Computed values

Sr3Mg2In3 [Cmcm] by DFT (r2SCAN) -> ⟨q_Bader⟩(Sr) 1.30 e, ⟨q_Bader⟩(Mg) 1.10 e, ⟨q_Bader⟩(In) -2.04 e
Y4Fe2Ga5 [P2/m] by DFT (r2SCAN) -> ⟨q_Bader⟩(Y) 1.60 e, ⟨q_Bader⟩(Fe) -0.74 e, ⟨q_Bader⟩(Ga) -0.99 e
NaCaPaO4 [Imma] by DFT (r2SCAN) -> ⟨q_Bader⟩(Na) 0.89 e, ⟨q_Bader⟩(Ca) 1.57 e, ⟨q_Bader⟩(Pa) 2.87 e, ⟨q_Bader⟩(O) -1.33 e
Ba3Bi4 [Fdd2] by r2SCAN+rVV10 -> ⟨q_Bader⟩(Ba) 1.27 e, ⟨q_Bader⟩(Bi) -0.95 e
Ti6ZnBi [Pm-3] by DFT (r2SCAN) -> ⟨q_Bader⟩(Ti) 0.53 e, ⟨q_Bader⟩(Zn) -1.55 e, ⟨q_Bader⟩(Bi) -1.65 e
Nb3AlN [Cmcm] by DFT (r2SCAN) -> ⟨q_Bader⟩(Nb) 0.71 e, ⟨q_Bader⟩(Al) -0.37 e, ⟨q_Bader⟩(N) -1.75 e
Y12Si5S28 [P1] by DFT (r2SCAN) -> ⟨q_Bader⟩(Y) 2.05 e, ⟨q_Bader⟩(Si) 2.64 e, ⟨q_Bader⟩(S) -1.35 e
Y3IrPtAgIn3 [P-6] by DFT (r2SCAN) -> ⟨q_Bader⟩(Y) 1.71 e, ⟨q_Bader⟩(Ir) -2.01 e, ⟨q_Bader⟩(Pt) -1.77 e, ⟨q_Bader⟩(Ag) -0.91 e, ⟨q_Bader⟩(In) -0.14 e
KSbP2S6 [P21] by DFT (r2SCAN) -> ⟨q_Bader⟩(K) 0.85 e, ⟨q_Bader⟩(Sb) 1.33 e, ⟨q_Bader⟩(P) 1.39 e, ⟨q_Bader⟩(S) -0.83 e
Na2P2S6 [P21/m] by DFT (r2SCAN) -> ⟨q_Bader⟩(Na) 0.88 e, ⟨q_Bader⟩(P) 1.69 e, ⟨q_Bader⟩(S) -0.86 e
CuAgAu2 [P4/mmm] by DFT (r2SCAN) -> ⟨q_Bader⟩(Cu) 0.35 e, ⟨q_Bader⟩(Ag) 0.19 e, ⟨q_Bader⟩(Au) -0.27 e
CaAuScSe3 [P21/m] by DFT (r2SCAN) -> ⟨q_Bader⟩(Ca) 1.51 e, ⟨q_Bader⟩(Au) -0.20 e, ⟨q_Bader⟩(Sc) 1.80 e, ⟨q_Bader⟩(Se) -1.04 e
Pd7Pt [Fm-3m] by DFT (r2SCAN) -> ⟨q_Bader⟩(Pd) 0.03 e, ⟨q_Bader⟩(Pt) -0.24 e
Ca5Ta4O15 [P-3c1] by DFT (r2SCAN) -> ⟨q_Bader⟩(Ca) 1.63 e, ⟨q_Bader⟩(Ta) 2.99 e, ⟨q_Bader⟩(O) -1.34 e
Co2Ir [C2/m] by DFT (r2SCAN) -> ⟨q_Bader⟩(Co) 0.34 e, ⟨q_Bader⟩(Ir) -0.68 e
Ac3InO6 [Cmc21] by DFT (r2SCAN) -> ⟨q_Bader⟩(In) 1.73 e, ⟨q_Bader⟩(Ac) 2.26 e, ⟨q_Bader⟩(O) -1.42 e